Simulation summary

At the r2SCAN level, Na3SbCo2O6(010) in C2/m, no. 12 (4.5 Å film) (remark: doubtful: the run may have ended in a false, metastable or unconverged electronic or spin state) shows a surface formation energy of 0.90 J/m^2.
According to HISS, Mg substituting for In in Lu2Ni2In in P4/mbm (1 in 6) has a density of states within about 0.4 eV of the Fermi energy of 0.412 states/eV per atom.
According to r2SCAN, Rh3Ga(111) in Pm-3m, no. 221 (13.1 Å film) has a surface formation energy of 1.64 J/m^2.
According to HSE06, MgAg2TeSe4 in Imma, no. 74 has a density of states within about 0.4 eV of the Fermi energy of 0.142 states/eV per atom.
At the rev-vdW-DF2 level, a two-dimensional (2D) nanosheet of Hf3Zr2S6Te4 in Cm, no. 8 (2 layers) (remark: doubtful) shows a work function of 5.18 eV.
According to LDA, MgScGa(001) in Pnma, no. 62 (16.6 Å film) (remark: doubtful: it includes the strain energy of another functional's geometry) has a surface formation energy of 1.43 J/m^2.
According to r2SCAN, a (101) film of RhSn2 (about 11 Å thick, with Ga for the outermost Sn) has a work function of 4.60 eV.
At the PBEsol level, a neutral La vacancy (14-fold site) in La5Si3O in Fmmm (36-atom cell) shows a density of states within about 0.4 eV of the Fermi energy of 0.714 states/eV per atom.
At the r2SCAN level, RhMn2NiSe8 in C2/m, no. 12 (remark: not the ground state; doubtful: it includes the strain energy of another functional's geometry) shows an energy of mixing ΔE_mix (reference states: RhNi3Se8 and RhMn3Se8, both in space group P-3m1) of 16.23 meV/atom.
According to PBEsol, a neutral Ni vacancy (site 8 of 8) in Ni31Si12 in P321 (43-atom cell, Si-rich) has an E_f of 0.32 eV.
At the PBEsol level, a Sr atom occupying a Ca lattice site in double perovskite Ca2CoTeO6 (1 in 8) shows a ΔE_sub of 0.28 eV.
At the HSE06 level, a two-dimensional (2D) nanosheet of WO2F2 shows an E_vac − E_CBM of 9.11 eV.